Computed values

amorphous SiO2 with 4.1 OH per nm², etch step (*O)2Si(OH)2 + HCl(g) → (*O)SiCl(OH)2 + *OH (HCl breaking the Si-O back bond), at a site where one Si atom starts bonded to O at 1.60, O at 1.63, O at 1.64, O at 1.64 Å, 1.45 nm² cell; transition-state theory on ωB97M-V//r²SCAN+rVV10 (remark: r2SCAN+rVV10 missed its lab check on barriers; one patch of a glass that a learned potential made; one site of one small amorphous model; the surface is metastable, as it has a lower form); common logarithm of the reaction frequency per free site in s⁻¹ at 25 °C, gas supplied at 1 Torr -18.6; common logarithm of the reaction frequency per free site in s⁻¹ at 250 °C, gas supplied at 1 Torr -9.6; common logarithm of the reaction frequency per free site in s⁻¹ at 600 °C, gas supplied at 1 Torr -4.7; log10 of the first-order rate constant in s⁻¹ for reaction of the adsorbed reactant at 25 °C -13.9; log10 of the first-order rate constant in s⁻¹ for reaction of the adsorbed reactant at 250 °C -3.0; log10 of the first-order rate constant in s⁻¹ for reaction of the adsorbed reactant at 600 °C 2.8
Si(100)-(2×1), with one Cl on each dimer atom, etch step (*Si)SiCl3 + Cl(g) → *Si• + SiCl4(g) (Cl• breaking the last Si-Si back bond; once the site has reacted with 2 Cl2; Ge in place of one of the site's Si neighbours), 1.18 nm² cell; transition-state theory on HSE06-D3(BJ)//r²SCAN+rVV10 with a CCSD(T) cluster correction (remark: this method missed its lab check on barriers; a lower path may exist; includes the strain of a crowded layer; semilocal DFT tends to lower or remove radicals' barriers; without the halogen atom's spin-orbit coupling); common logarithm of the reaction frequency per free site in s⁻¹ at 25 °C, gas supplied at 1 Torr -4.4; common logarithm of the reaction frequency per free site in s⁻¹ at 250 °C, gas supplied at 1 Torr -0.6; common logarithm of the reaction frequency per free site in s⁻¹ at 600 °C, gas supplied at 1 Torr 1.5
H-terminated Si₀.₅Ge₀.₅(100)-(2×1) with one H per dimer atom, etch step (*Ge)(*Si)SiF2 + HF(g) → (*Ge)SiF3 + *SiH (HF breaking the Si-Si back bond; once the site has reacted with 1 HF), at the Si that starts bonded to F at 1.60, F at 1.61, Si at 2.35 and Ge at 2.39 Å, whose 2.35 Å bond breaks, 1.22 nm² cell; transition-state theory on HSE06-D3(BJ)//r²SCAN+rVV10 with a CCSD(T) cluster correction (remark: r2SCAN+rVV10 missed its lab check on barriers; one random arrangement of the alloy); decadic logarithm of the barrier-crossing frequency per vacant site in s⁻¹ from the gas at 1 Torr and 25 °C -23.4; decadic logarithm of the barrier-crossing frequency per vacant site in s⁻¹ from the gas at 1 Torr and 250 °C -12.1; decadic logarithm of the barrier-crossing frequency per vacant site in s⁻¹ from the gas at 1 Torr and 600 °C -6.0; base-10 logarithm of the first-order rate constant in s⁻¹ for reaction of the adsorbed reactant at 25 °C -17.2; base-10 logarithm of the first-order rate constant in s⁻¹ for reaction of the adsorbed reactant at 250 °C -4.6